crystal  system  method  remark  result
H-covered Si(001)-2×1  reaction GaCl3(g) + H* → GaCl2* + HCl(g) (exchange with a surface group; the two bonds swap partners) at a surface Ge atom next to Si, 2.36 nm² cell  HSE06-D3(BJ)//r2SCAN+rVV10  not checked against measurements  activation energy with respect to the adsorbed reactant 1.09 eV; energy of the transition state above the separated reactants 0.26 eV; Ea,rev (from adsorbed products) 0.82 eV; max(Ej − Ei) over all states i and later states j of the reaction path, including the desorbed state 1.09 eV
a-Si2N2O (NH2: 1.7 nm⁻², OH: 3.4 nm⁻², NH: 3.4 nm⁻²)  reaction N-H* + SiH4 → N-SiH3* + H2, in-plane cell area 1.18 nm²  optB88-vdW//r2SCAN+rVV10  r2SCAN+rVV10 missed its lab check on barriers; its edge-sharing tetrahedra may be unusually reactive; one patch of a glass that a learned potential made; the slab has a lower form  energy barrier with respect to the adsorbed state 1.52 eV; saddle-point energy relative to the isolated reactants 1.17 eV
Ge(100)-(2×1), with one H on each dimer atom  etch step (*Ge)2(*GeH)GeF + HCl(g) → (*Ge)2GeClF + *GeH2 (HCl breaking the Ge-Ge dimer bond), 1.28 nm² cell  RPBE//r2SCAN+rVV10  r2SCAN+rVV10 missed its lab check on barriers  reaction barrier measured from the adsorbed initial state 1.39 eV; ΔETS vs. isolated reactants 1.36 eV; Ea (reverse) 1.54 eV
F-terminated Si(100)-(2×1) (one F per dimer atom)  etch step (*O)2(*SiF)SiF + HF(g) → (*O)(*SiF)SiF2 + *OH (HF breaking the Si-O back bond; O inserted in two of its back bonds), A_cell = 1.18 nm²  r2SCAN+rVV10  this method missed its lab check on barriers  reaction barrier measured from the adsorbed initial state 0.83 eV; ΔETS vs. isolated reactants 0.47 eV; Ea (reverse) 1.09 eV; ΔE‡_overall (maximum of Ej − Ei with state j after state i) 0.83 eV
clean TiN(100)  reaction acetone → C3H5O* + H* (by C-H scission, with the H going to the surface's N), in-plane cell area 1.16 nm²  RPBE//r2SCAN+rVV10  r2SCAN+rVV10 missed its lab check on barriers; its electronic state is in doubt  energy barrier with respect to the adsorbed state 0.93 eV; saddle-point energy relative to the isolated reactants 0.94 eV
bare Cu(111)  reaction BCl3 → BCl2* + Cl* (dissociative adsorption), 0.88 nm² cell  rev-vdW-DF2//r2SCAN+rVV10  r2SCAN+rVV10 missed its lab check on barriers  activation energy with respect to the adsorbed reactant 0.17 eV; energy of the transition state above the separated reactants -0.16 eV; energy barrier of the reverse step 0.36 eV; overall barrier height, largest energy difference between any state and a later, higher one 0.17 eV
clean Mo(110)  reaction C4H10O3P* → C4H10O2P* + O* at a full inhibitor layer of butylphosphonic acid (bound by BuPO3H2 → PC4H10O3* + ½ H2; 5.9 per nm²), in-plane cell area 1.54 nm²  r2SCAN+rVV10  this method missed its lab check on layers' densities and losses; a structure isn't fully relaxed; other bonds change too  activation energy (E_act) 1.79 eV
a-ZrO2  reaction Zr-O + NH3 → Zr-NH2 + H-O of one molecule with one Zr-O bond, for the bond with the lowest-energy transition state found  r2SCAN+rVV10  barely checked against measurements; a learned potential made the glass; probably about 0.2 eV too low, to judge by coupled cluster on molecules; the search is unsure in glasses with a metal; the molecule may have easier ways to react; the attacked bond doesn't fully break; includes the molecule's move from another atom, where it may react more easily  energy barrier relative to the most stable pre-reaction complex at the bond 0.57 eV
a-SiO2 surface terminated by OH (4.1 nm⁻²), with Ru(PhEt)(Et-chd) anchored through Ru to the O of a surface O-H group whose H has moved to the Et-chd ligand  reaction Ru(PhEt)(Et-chd·H)* + H2 → RuH(PhEt)(Et-chd·H)* + H* (with that H on an atom that held the fragment), in-plane cell area 1.45 nm²  ωB97M-V//r2SCAN+rVV10  not checked against measurements; a lower path may exist; one patch of a glass that a learned potential made; other bonds change too; the precursor's own reaction is doubtful; the saddle may be that of another motion; the slab has a lower form  energy barrier with respect to the adsorbed state 0.74 eV; saddle-point energy relative to the isolated reactants 0.65 eV
clean β-Si3N4(10-10) surface  etch step *NH + HBr(g) → Br (on 1 Si) + *NH-H (HBr splitting its H-Br bond; once the site has reacted with 1 HBr), A_cell = 1.32 nm²  RPBE//r2SCAN+rVV10  not checked against measurements; a barrierless path may exist  reaction barrier measured from the adsorbed initial state 0.08 eV; ΔETS vs. isolated reactants -0.01 eV
amorphous MoO3 with 4.1 OH/nm² (model of the native oxide on Mo)  reaction OH* + Hacac → acac* + H2O (Hacac = acetylacetone (enol)), in-plane cell area 1.46 nm²  HSE06-D3(BJ)//r2SCAN+rVV10  r2SCAN+rVV10 missed its lab check on barriers; a structure isn't fully relaxed; one patch of a glass that a learned potential made  energy barrier with respect to the adsorbed state 0.17 eV
otherwise clean (10-10)-oriented GaN surface  reaction Cl* + H* → HCl(g) (recombinative desorption) at two top atoms that surface each other across a trough (Ga-Cl and N-H), in-plane supercell area 1.32 nm²  ωB97M-V//r2SCAN+rVV10  r2SCAN+rVV10 missed its lab check on barriers; no saddle was found  forward reaction barrier, Ea,fwd 2.91 eV